Compound, Case, Theory, Remark, Stable charge with the Fermi level at the VBM of β-Ga2O3 [e], Stable charge with the Fermi level at the CBM of β-Ga2O3 [e]
Al on Ga's site with added H near the interface of amorphous SiO2 on β-Ga2O3(-201), "β-Ga2O3, 2.5 Å from interface 1", HSE06, one site in one model; shallow levels aren't counted; its depth differs with its charge, 3, 1